At the detailed balance with unit sticking on rev-vdW-DF2 level, the CH$_2$CCCCH$_2$ adsorbate on the Co/Si-terminated CoSi$_2$(110) facet (remark: this method missed its lab check on binding energies) shows a log₁₀ of the desorption rate coefficient in s⁻¹ at 200 °C of -14.8, a log₁₀ of the desorption rate coefficient in s⁻¹ at 300 °C of -8.8 and a log₁₀ of the desorption rate coefficient in s⁻¹ at 400 °C of -4.6. At the HSE06 hybrid DFT level, Ta$_\text{Y}$ in cubic yttrium oxide (on the 24d site with 6 O neighbours at a mean 2.28 Å) (remark: a charge may not be stable) shows a ZPL energy for hole capture by the +1 charge state of 4.65 eV, a relaxation energy for hole capture in charge state +1 of 1.08 eV, an average vibrational quantum for hole capture by a center of charge +1 of 74 meV, a lower bound on the Huang–Rhys factor S for hole capture in charge state +1 of 14.6, a ΔE$_b$ (classical, nonradiative hole capture, q = +1) of 2.95 eV and a free-to-bound emission peak (radiative hole capture, initial q = +1) of 3.57 eV. According to r2SCAN+rVV10, the reaction O-H* + Ru(EtCp)2 → O-Ru(EtCp)* + EtCpH (Ru(EtCp)2 = bis(ethylcyclopentadienyl)ruthenium) on amorphous TiO2 with 4.1 OH per nm² (1.46 nm² cell) (remark: not checked against measurements; one patch of a glass that a learned potential made) has an E(adsorbed products) − E(separated reactants) of -0.29 eV, a reaction energy including product desorption, relative to the separated reactants of 1.11 eV and a desorption energy of the gaseous by-product of 1.40 eV. At the HSE06 hybrid DFT level, V$_\text{Ga}$ in β-gallium oxide (charge +2, spin 3/2, on the Ga site with 4 O at a mean 1.84 Å, about C1 symmetry, nucleus: O with 3 Ga at 1.87 to 2.01 Å, 4.83 Å from the atom with the most spin, mean of 2 alike) (remark: a lower, rearranged state exists; the state is in doubt; the ground state is unsure) shows an a$_{iso}$(¹⁷O) of -15.8 MHz, an axial component of the ¹⁷O hyperfine tensor, (A∥ − A$_{iso}$)/2 of -26.7 MHz, a ¹⁷O NQCC of -5.76 MHz, an asymmetry parameter η of 0.85, a net unpaired spin inside the atomic Voronoi polyhedron of 0.493 electrons and a spin-up minus spin-down s occupation in the atom's PAW sphere of 0.009 electrons. According to rev-vdW-DF2//r2SCAN+rVV10, MoF6 adsorbed on a full inhibitor layer of 3-hexyne (bound by hexyne → C6H9* + ½ H2; 3.4 per nm²), less one molecule per cell, on clean W(110) (1.48 nm² cell) (remark: not checked against measurements) has a molecular adsorption energy (negative if bound) of -2.57 eV. At the r2SCAN+rVV10 level, the reaction Mo(CO)6 → Mo(CO)5* + CO* at a full inhibitor layer of trimethylamine (bound by NMe3 → C3H8N* + ½ H2; 3.3 per nm²) on clean Mo(110) (1.54 nm² cell) shows a d$_{short}$(Mo-C) of the reacting pairs at the TS of 1.99 Å, a larger reactive Mo-C separation at the transition state of 2.78 Å and a reacting Mo–Mo distance in the transition state of 2.94 Å. At the r2SCAN-D4//ωB97X-D3(BJ) level, the reaction CHF$_2$I(g) → CHFI(g) + F(g) (remark: not checked against measurements) shows a D_0 of 4.84 eV. At the binary-encounter-Bethe (BEB) theory on Hartree-Fock orbitals with an ωB97M-V threshold level, gaseous AsH2I (name: iodoarsine) (remark: not checked against measurements) shows a total electron impact ionisation cross-section at 70 eV of 10.0 Å², a total electron impact ionisation cross-section at 100 eV of 9.10 Å², a total electron impact ionisation cross-section at 200 eV of 6.56 Å², a total electron impact ionisation cross-section at 500 eV of 3.57 Å² and a total electron impact ionisation cross-section at 1000 eV of 2.10 Å². According to B2GP-PLYP-D3(BJ)//ωB97X-D3(BJ), gaseous FeOF2 (name: difluorooxoiron) (remark: the triplet is spin-contaminated, so the true gap may differ much; spin-contaminated; an electronic state is unsure) has an E(triplet) − E(quintet) of 0.05 eV. According to PBE0-D3(BJ) on r2SCAN+rVV10 geometries, the reaction Si-Si + HF → Si-F + H-Si of one molecule with one Si-Si bond in amorphous SiOₓ with x = 1.75 (modelled as Si40O70) (at one 2.37 Å bond picked for a low transition state, with the attacked Si bonded to 3 O and 1 Si, and the leaving Si to 3 O and 1 Si at angles of 107°, 110° and 112° to the bond) (remark: not checked against measurements; the glass is a bond-switching model) has a reactant complex energy with respect to the isolated molecule and the empty glass of -0.38 eV. At the r2SCAN+rVV10 level, Hf$_{0.5}$Zr$_{0.5}$O$_2$:Nb,N (Pbcn, Nb cation fraction 6.25%, N anion fraction 3.12%) (stress-free, one quasi-random Hf15Zr15Nb2O62N2 cell) shows an effective number of nearest neighbors of O of 2.9, an average length of bonds to O of 2.085 Å, an effective number of nearest neighbors of N of 2.3 and an average length of bonds to N of 1.967 Å. According to DD-PBE0 on HSE06 geometries, the V$_\text{N}$–Ge$_\text{Si}$ pair in beta-silicon nitride in P6$_3$/m, #176 (charge 0, spin 1/2, on the N site with 3 Si at a mean 1.73 Å, about Cs symmetry, nucleus: Si with 3 N at 1.72 to 1.74 Å, with the most spin) (remark: the isotropic part lacks core polarization) has a ²⁹Si isotropic hf coupling (A$_{xx}$ + A$_{yy}$ + A$_{zz}$)/3 of -545 MHz and an anisotropic HF interaction constant b for ²⁹Si (defined by A∥ = a + 2b) of -36.0 MHz. At the HSE06 (partly with r2SCAN force constants) + T-matrix and Boltzmann transport level, Sb$_\text{B}$ in cubic boron arsenide (neutral, 1e20 defects/cm³) (remark: the same calculation in r2SCAN missed its lab check; rough, as its electronic state depends on the k-points; rough, as an atom is too loosely held to be harmonic; the force constants are rough) shows a mean phonon scattering rate at 1.5 THz due solely to defect-induced IFC changes of 400 ns⁻¹, a mean phonon scattering rate at 2 THz due solely to defect-induced IFC changes of 17 ns⁻¹, a mean phonon scattering rate at 3 THz due solely to defect-induced IFC changes of 79 ns⁻¹, a mean phonon scattering rate at 4 THz due solely to defect-induced IFC changes of 66 ns⁻¹, a mean phonon scattering rate at 6 THz due solely to defect-induced IFC changes of 71 ns⁻¹ and a mean phonon scattering rate at 8 THz due solely to defect-induced IFC changes of 67 ns⁻¹. According to scalar-relativistic PBE0, an isolated pair of neutral Ag and Cs atoms (lowest electronic state found, relative to the separate atoms) (remark: not checked against measurements) has an interatomic potential energy U(r) at r = 2.4 Å of -0.067 eV and an interatomic potential energy U(r) at r = 2.6 Å of -0.797 eV. At the HSE06 on r2SCAN geometries level, an In atom (bonded to 5 O; to 6 O without the defect; 2.48 Å from the defect) at an O vacancy holding two H (charge +2; as one H on metal and a hydroxyl; the missing O was bonded to 2 In and 1 Ga; nearest metals In at 2.1 Å, In at 2.4 Å, Ga at 2.4 Å, Ga at 3.2 Å and Zn at 3.5 Å) in non-crystalline In–Ga–Zn oxide with [In]:[Ga]:[Zn] = 3:1:2 (remark: such values missed their lab check, which had only other elements; a learned potential made the glass; the sign means little, as η is near 1) shows a ¹¹⁵In quadrupolar coupling constant C_Q of -272 MHz. At the ωB97M-V//ωB97X-D3(BJ) level, the gas-phase dissociation Nb(OEt)⁺ → Nb + OEt⁺ (rearranged) (remark: not checked against measurements) shows a dissociation energy D_0 of 4.42 eV. At the transition-state theory on r2SCAN+rVV10 level, the reaction C5H13O3Si* + H* → C5H14O3Si at a full inhibitor layer of trimethoxy(propyl)silane (bound by Si(nPr)(OMe)3 + H* → SiC5H13O2* + CH4O; 1.8 per nm²) on TiN(111), with a full layer of O in the places of the next N, and H on one O in three (1.62 nm² cell) (remark: this method missed its lab check on layers' densities and losses; with estimated vibrations) shows a log10(r$_{net}$ / s⁻¹) per site at 150 °C, competing reactions neglected of -19.9, a log10(r$_{net}$ / s⁻¹) per site at 250 °C, competing reactions neglected of -12.2, a log10(r$_{net}$ / s⁻¹) per site at 350 °C, competing reactions neglected of -7.1 and a log10(r$_{net}$ / s⁻¹) per site at 450 °C, competing reactions neglected of -3.4. According to r2SCAN+rVV10, gadolinium and cerium co-doped monoclinic Hf$_{0.5}$Zr$_{0.5}$O$_2$ (P21/c) on 12.5% and 6.25% of cation sites respectively, with 3.12% of O sites vacant for charge compensation (stress-free, one quasi-random Hf13Zr13Gd4Ce2O62 cell) (remark: not checked against measurements) has an orientationally averaged ε$_∞$ of 4.73. At the r2SCAN+rVV10//rev-vdW-DF2 level, CCHCHC(C)CHC(ads) → CCHCHCC(ads) + CHC(ads) on Rh(211) (remark: the same calculation in rev-vdW-DF2 missed its lab check; the slab's lower magnetic state isn't used) shows an E$_a$ from the adsorbed reactant of 1.18 eV. At the r2SCAN+rVV10//rev-vdW-DF2 level, the reaction CH3N(CH)CCH* → CH3NCCH* + CH* on Al/Co-terminated CoAl(110) (remark: the same calculation in rev-vdW-DF2 missed its lab check; the slab's lower magnetic state isn't used) shows an E$_a$ from the adsorbed reactant of 0.62 eV. At the rev-vdW-DF2 level, an overlayer of SiH$_3$ on the Si-terminated hexagonal MoSi$_2$(10$\bar{1}$1) surface (1.07 nm² cell) (remark: not checked against measurements) shows an adsorbate formation energy averaged over the layer, 0.9 nm⁻², with chemical potentials set by SiH$_4$(g) and H$_2$(g) of -0.80 eV, an adsorbate formation energy averaged over the layer, 2.8 nm⁻², with chemical potentials set by SiH$_4$(g) and H$_2$(g) of -0.68 eV and an adsorbate formation energy averaged over the layer, 3.7 nm⁻², with chemical potentials set by SiH$_4$(g) and H$_2$(g) of -0.58 eV. According to HSE06 (partly with r2SCAN force constants) + T-matrix and Boltzmann transport, Be$_\text{Si}$ in zinc-blende GeSi (ordered model, charge -2, no free-carrier scattering, 1e20 defects/cm³) (remark: the same calculation in r2SCAN missed its lab check on dopants that give free carriers; the change in the bonds probably reaches beyond the atoms calculated; the real, disordered material conducts heat much less well) has a lattice thermal conductivity suppression (1 − κ$_L$/κ$_L$,0) at room temperature of 24 % and an increase in inverse thermal conductivity at room temperature of 2.4 m K/kW. According to optB88-vdW on rev-vdW-DF2 geometries, an ordered monolayer of the alcohol C12H26O (R-OH → RO* + ½ H2, R = dodecyl) on clean Cu(111) (3.64 molecules per nm², 1 per cell) (remark: not checked against measurements; noisy by about 0.05 eV) has a work function of the surface without the monolayer of 5.08 eV. According to r2SCAN+rVV10, the band of the O-H stretch of OH bonded to Si (2 modes per cell) at the reacting site before the step Hf-O-H* + ZrCl4 → Hf-O-ZrCl3* + HCl (earlier: HfCl4 binds at O-H and loses Cl as HCl, then H2O replaces the grafted group's Cl with OH, releasing HCl (three times)) on α-cristobalite SiO2(101) with 4.9 single silanols per nm² (1.6 nm² cell) (remark: such values missed their lab check in r2SCAN+rVV10) has an ω$_{harm}$ (intensity-weighted mean) of 3784 1/cm, a Morse estimate of the anharmonic vibrational wave number of 3595 1/cm and a harmonic frequency with H replaced by D of 2756 1/cm. At the HSE06 hybrid DFT level, Cr$_\text{Zn}$ in wurtzite zinc oxide (charge +2, spin 1, about C3v symmetry, nucleus: O with 4 Zn at 1.94 to 1.99 Å, 3.77 Å from the atom with the most spin, mean of 3 alike) shows an a$_{iso}$(¹⁷O) of -0.30 MHz, an axial component of the ¹⁷O hyperfine tensor, (A∥ − A$_{iso}$)/2 of -0.18 MHz, a ¹⁷O NQCC of 0.37 MHz, an asymmetry parameter η of 0.65 and a net unpaired spin inside the atomic Voronoi polyhedron of 0.000 electrons. At the r2SCAN-D4//ωB97X-D3(BJ) level, the electron-induced ion-pair dissociation of gaseous GeH$_2$(SiH$_3$) into SiH$_3$⁺ and GeH$_2$⁻ (remark: not checked against measurements) shows a thermochemical reaction threshold ΔE(0 K) of 9.23 eV. At the ωB97M-V//PBE0-D3(BJ) level, the gas-phase reaction Si2Cl6 → 2 SiCl3 (remark: not checked against measurements) shows a molar reaction enthalpy at 298 K of 325.2 kJ/mol. At the PBEsol on r2SCAN geometries level, titanium impurity atoms dissolved in tantalum carbide in Fm$\bar{3}$m, #225 (rich limits set by the pure elements or spontaneous vacancies, ignoring other compounds) (remark: not checked against measurements) shows an equilibrium interstitial diffusion activation energy Q in the Ta-rich limit, measured from its lowest-energy site of 11.48 eV and an equilibrium interstitial diffusion activation energy Q in the C-rich limit, measured from its lowest-energy site of 11.91 eV. According to RPBE on r2SCAN geometries, Mn on Sc's site at the antiphase boundary on (111) in Al3Sc in Pm-3m (with a shift of 1/2[1-10]) (remark: not checked against measurements; the reference site may not be converged) has an E$_{seg}$ at the site nearest the fault plane, negative for binding of -0.450 eV. According to HSE06 (relaxed in HSE06) + transition-state theory with r2SCAN prefactors, a-In-Ga-Zn-O (In:Ga:Zn = 4:1:1) containing an H_i defect (174-atom sample no. 5) (remark: a learned potential made the glass; the activation energy is too high, to judge by measurements) has a log D (base 10, D in cm²/s) for the +1 charge state at 100 °C of -19.7, a log D (base 10, D in cm²/s) for the +1 charge state at 200 °C of -16.0, a log D (base 10, D in cm²/s) for the +1 charge state at 300 °C of -13.6 and a log D (base 10, D in cm²/s) for the +1 charge state at 400 °C of -11.9. According to HSE06-D3//r2SCAN+rVV10, SiH3(NMe2) adsorbed on Si(100)-(2×1), with one NH2 and one H on each dimer, and every NH2 on the same side of the row (coverage 0.85 per nm², intact) (remark: not checked against measurements) has an E$_{ads}$ (negative for stable adsorption) of -0.47 eV. According to binary-encounter-Bethe (BEB) theory on Hartree-Fock orbitals with an ωB97M-V threshold, gaseous In(OiPr) (name: isopropoxoindium) (remark: not checked against measurements) has a total electron impact ionisation cross-section at 70 eV of 13.7 Å², a total electron impact ionisation cross-section at 100 eV of 13.5 Å², a total electron impact ionisation cross-section at 200 eV of 11.0 Å², a total electron impact ionisation cross-section at 500 eV of 6.68 Å² and a total electron impact ionisation cross-section at 1000 eV of 4.12 Å².